Calculated properties

Cs4AuSb [C2/c]
functional: r2SCAN
electrons per atom (filled shells, Sb 5p): 4.7
band centre from the valence band top (filled shells, Sb 5p): -0.29 eV